Computed values

## Mg2AlSbSe5 (P3m1, No. 156)
r²SCAN results
total magnetic moment per atom: 0.00 μB per atom